Computed values

PBEsol gives polar orthorhombic (Pca21) HfO2 with Ce on 6.25% of the cation sites ((001) film with εxx = εyy = 0% in the film plane, one Hf30Ce2O64 SQS supercell, homogeneous reversal, former spacer layers carrying the polarization afterwards and former polar layers acting as spacers) (remark: not checked against measurements) a polarisation switching barrier of 68.5 meV per formula unit, a relative energy of the reversed state (initial state = 0, dopants not redistributed) of 0.0 meV per formula unit and a spontaneous polarisation along c, taken as half the switched charge of 51.7 μC/cm2.
B2GP-PLYP-D3(BJ)//ωB97X-D3(BJ) predicts that e + AlH2(AsH3) → AsH3 + AlH2+ + 2e (dissociative ionization, gas phase) (remark: not checked against measurements) has a minimum energy thermochemically required for the reaction at 0 K of 7.50 eV.
RPBE//rev-vdW-DF2 gives cyclo[C(CH2CH3)CH2CH2CH2CH2CH2] adsorbed on Ru(10-15) (remark: the same calculation in rev-vdW-DF2 missed its lab check) a formation energy relative to CH4(g) and H2(g) of 7.33 eV.
PBEsol predicts that wurtzite Al0.67Sc0.33N with La on 16.7% of the cation sites ((0001) film at -3% biaxial strain, one quasi-random Al24Sc16La8N48 cell) (remark: not checked against measurements) has a unit-cell dimension a of 3.317 Å and a c of 5.327 Å.